Computed values

crystal	space group	system	theory	remark	result	measured
CoPbAsO5	C2/m, no. 12	-	PBE+U	-	highest spin moment of any atom 2.940 Bohr magnetons	-
Rb3FeV2O8	P-3m1	-	PBE+U	-	lattice parameter a 5.824 Å; c-axis lattice parameter 7.939 Å	-
KAgCl2	P4/mmm	-	WC	doubtful: it includes the strain energy of another functional's geometry	formation energy -1.11 eV/atom	-
Ga4C	P-43m, no. 215	under an applied pressure of 6 GPa	LDA+SOC	-	density of states N(E) averaged over approximately EF ± 0.2 eV 0.306 states/eV per atom	-
GaAlP2	R3m	-	MACE-MPA-0 (machine-learned potential)	-	cell volume per atom 20.8 Å³/atom	-
Al3Ga2ScN6	P3m1, no. 156	-	MACE-MPA-0 (machine-learned potential)	-	arithmetic mean of the Voigt and Reuss shear moduli 39.09 GPa; Young's modulus (Voigt–Reuss–Hill average) 108.5 GPa; C11 311.6 GPa; C12 113.9 GPa; C13 75.87 GPa; C33 294.7 GPa	-
SnSi4C5	Imm2	-	MACE-MPA-0 (machine-learned potential)	-	frequency of the lowest Γ-point optical mode (negative values denote imaginary frequencies) 141.7 cm^-1	-
Sn6Mn6Mg	P6/mmm, no. 191	alternating spin-up and spin-down (0001) planes	DFT-r2SCAN	-	total magnetic moment per atom 0.00 Bohr magnetons per atom	-
BiSnSbTe4	-	two-dimensional (2D) nanosheet, uniaxially strained in-plane by +2%, normal to a shortest lattice vector	HSE06@PBE	-	calculated energy gap 0.89 eV	-
OsZnSrO4	I4mm, no. 107	-	revPBE	-	cell volume per atom 13.6 Å³/atom	-
MoWSTe3	Pmc2_1, no. 26	(001) plane strained biaxially by +3%, remaining dimensions unchanged	HSE06@PBE	doubtful: the step to a band edge, which was taken from another method's bands, may not hold here	calculated energy gap 0.84 eV	-
PdTe2	-	sheet	DFT-r2SCAN	doubtful	effective mass of electrons 1.19 m_0	-
YAP (AlYO3)	-	-	MACE-MPA-0 (machine-learned potential)	-	formation energy -3.46 eV/atom	formation enthalpy = -1813.4 kJ/mol (perovskite, 298 K)
ZrVSe4	-	two-dimensional (2D) nanosheet, under an in-plane biaxial strain of +3.6%	DFT-PBEsol	-	density of states N(E) averaged over approximately EF ± 0.2 eV 0.669 states/eV per atom; spin polarization near EF 89.40 %; highest spin moment of any atom 1.195 Bohr magnetons	-
NbTaGa2N4	P3m1, no. 156	ordering with P3m1 symmetry, 20% of pairs unlike	DFT (LDA)	doubtful: it includes the strain energy of another functional's geometry	energy relative to the P-6m2 ordering with 40% unlike pairs 106.9 meV/atom	-
Zn2STe	R3m, no. 160	-	DFT-PBEsol	-	C33 115.7 GPa; C44 23.20 GPa; isotropic Poisson ratio (VRH) 0.302; longitudinal wave velocity of the polycrystalline aggregate 4.327 km/s; transverse sound velocity vt of the polycrystalline aggregate 2.303 km/s; Debye temperature ΘD from the average sound velocity 267.6 K	-